Simulation summary

[PBEsol] Al5PAs3Sb (R3m, No. 160): volume = 23.5 Å^3/atom
[r²SCAN] TaRh3 (P6_3/mmc, No. 194): ρ(300 K) = 11.5 μΩ-cm
[PBEsol] In3NAs2 (P3m1, No. 156), +1% biaxial strain in the (10-10) plane: lowest optical phonon frequency at Γ (imaginary shown as negative) = 35.36 cm⁻¹
[PBEsol] Ti2PtNiGe2 (R3m, No. 160): effective mass of electrons = 2.34 mₑ
[HSE06+D3(BJ)] BiAlO3 (R-3, No. 148): theoretical band-gap energy = 4.09 eV
[rVV10] PbZnSe2 (Cm, No. 8): a = 7.137 Å, b = 4.121 Å, length of lattice vector c = 8.434 Å, theoretical density = 6.008 g/cm3, nearest-neighbor distance averaged over all atoms = 2.631 Å, average distance from Se to its 3 nearest neighbors = 2.631 Å
[r²SCAN] Cs2CdMgI2Br4 (I4/mmm): εs = 14.8
[PBEsol] Al8As7Sb (P-4m2): volume = 23.6 Å^3/atom
[PBEsol] Mg2GeO4 (P-3m1, No. 164): effective mass of electrons = 0.37 mₑ
[PBEsol] PbZnSeTe (Cc, No. 9): theoretical density = 7.011 g/cm3, nearest-neighbor distance averaged over all atoms = 2.595 Å, a = 8.733 Å, b = 10.88 Å, length of lattice vector c = 6.434 Å, β (conventional cell) = 132.1 deg
[PET-OMat-S (machine-learned potential)] ordered ZrS1.75Te0.25 (R3m, No. 160), on the lattice of Sn4S7Te: lowest optical phonon frequency at Γ (imaginary shown as negative) = 55.14 cm⁻¹
[HSE06] gamma-TiAl (P4/mmm): volume = 16.0 Å^3/atom
[r²SCAN] half-Heusler NbIrGe (F-43m, No. 216): direction-averaged hole mass mh (harmonic mean) = 0.650 mₑ, Voigt–Reuss–Hill shear modulus = 84.65 GPa, polycrystalline Young's modulus (Hill) = 223.5 GPa, c11 = 291.6 GPa, c12 = 164.9 GPa
[DD-RSH-CAM] La2O3 (R-3c): theoretical direct band gap = 6.663 eV [measured: La2O3 (C-form, Ia-3): optical gap = 5.6 eV (film, onset of strong absorption, UV absorption edge)]
[SCAN] VCu3 (Pm-3m, No. 221): average DOS within approximately ±0.2 eV of the Fermi level = 0.584 states/eV per atom, ⟨vF⟩ = 3.699 10⁵ m/s, spin polarisation in the vicinity of the Fermi level = 2.10 %, max. atomic spin moment ms = 2.303 Bohr magnetons
[PET-OMat-S (machine-learned potential)] BeLi2SiTe4 (I-4): volume = 27.9 Å^3/atom